Simulation summary

Ga2SrGeO6 [C2/c, No. 15] was studied in r²SCAN, where its energy offset between the first and second valence bands equals 0.11 eV.

Within r2SCAN+rVV10, Cd2PbRb2Te4 [C2/m, No. 12] is found to have an energy offset between the first and second valence bands of 0.56 eV.

Within r2SCAN+rVV10, Hg3K2Br8 [C2/m, No. 12] is found to have an energy offset between the first and second valence bands of 0.15 eV.

ordered Cs1.5K0.5InBr3 [C2/m, No. 12] was studied in r2SCAN+rVV10, where its energy offset between the first and second valence bands equals 0.01 eV.

MoTaRbO6 [Imma, No. 74] was studied in r²SCAN, where its energy offset between the first and second valence bands equals 0.00 eV.

Within r2SCAN+rVV10, Rb2LiPS4 [P-1] is found to have an energy offset between the first and second valence bands of 0.01 eV.

Within r2SCAN+rVV10, (H3O)Br·H2O [P2_1/c, No. 14] is found to have an energy offset between the first and second valence bands of 0.00 eV.

Within r²SCAN, hexagonal CrSi2 is found to have an energy offset between the first and second valence bands of 0.50 eV.

SrNbAsO6 [P312] was studied in r²SCAN, where its energy offset between the first and second valence bands equals 0.00 eV.

Within r2SCAN+rVV10, Nb2Tl5S4Br9 [Immm, No. 71] is found to have an energy offset between the first and second valence bands of 0.64 eV.

Zn2GeS4 [I-42m, No. 121] was studied in r²SCAN, where its energy offset between the first and second valence bands equals 0.03 eV.

ordered Na0.75Li0.25F [Cmmm, No. 65] was studied in r²SCAN, where its energy offset between the first and second valence bands equals 0.00 eV.

Within r²SCAN, WAl2O6 [P4_2/mnm, No. 136] is found to have an energy offset between the first and second valence bands of 0.39 eV.

Within r2SCAN+rVV10, ordered Mg0.5Cd0.5Te [Pm, No. 6] is found to have an energy offset between the first and second valence bands of 0.01 eV.

Within r2SCAN+rVV10, C7H7ClCuNO2 [P2_1/c, No. 14] is found to have an energy offset between the first and second valence bands of 0.00 eV.

Within r²SCAN, NaAuS2O8 [P2_1/c, No. 14] is found to have an energy offset between the first and second valence bands of 0.00 eV.

Within r2SCAN+rVV10, C2H6N6O2 [Cc, No. 9] is found to have an energy offset between the first and second valence bands of 0.00 eV.

Within r2SCAN+rVV10, Cs5OBrCl2 [Immm, No. 71] is found to have an energy offset between the first and second valence bands of 0.80 eV.

NaAl(PO4)F [C2/c] was studied in r²SCAN, where its energy offset between the first and second valence bands equals 0.21 eV.

K2BrClF8 [Immm, No. 71] was studied in r²SCAN, where its energy offset between the first and second valence bands equals 0.62 eV.

Within r2SCAN+rVV10, MoRb6P4 [P6_3mc, No. 186] is found to have an energy offset between the first and second valence bands of 0.16 eV.

RhNaCs2I6 [Fm-3m, No. 225] was studied in r2SCAN+rVV10, where its energy offset between the first and second valence bands equals 0.00 eV.

MoCa3O6 [R-3, No. 148] was studied in r²SCAN, where its energy offset between the first and second valence bands equals 0.01 eV.

Mg(HSO4)2 [P21/c] was studied in r²SCAN, where its energy offset between the first and second valence bands equals 0.00 eV.

K3H2I [P-3m1, No. 164] was studied in r2SCAN+rVV10, where its energy offset between the first and second valence bands equals 0.00 eV.

Within r2SCAN+rVV10, Ba6Sb2AsN [P21/c] is found to have an energy offset between the first and second valence bands of 0.00 eV.

SrTbCuS3 [Cmcm] was studied in r²SCAN, where its energy offset between the first and second valence bands equals 0.00 eV.

Within r²SCAN, ZrDy2S5 [Pnma, No. 62] is found to have an energy offset between the first and second valence bands of 0.12 eV.

Ga3SiCN3 [Pm, No. 6] was studied in r²SCAN, where its energy offset between the first and second valence bands equals 0.08 eV.

Within r²SCAN, Mg3CaFr4F12 [R-3m, No. 166] is found to have an energy offset between the first and second valence bands of 0.00 eV.

ZrCa6Se8 [Fm-3m, No. 225] was studied in r2SCAN+rVV10, where its energy offset between the first and second valence bands equals 0.00 eV.

Within r2SCAN+rVV10, C15H10Cl2O2 [P-1, No. 2] is found to have an energy offset between the first and second valence bands of 0.14 eV.